Computed values

| Compound | Functional | E_rel (start = 0) [eV] |
|---|---|---|
| Si: the Si(001) surface with 2 Ge, 1 Si and 2 H added, structure 063aeb | PBEsol | -1.96 |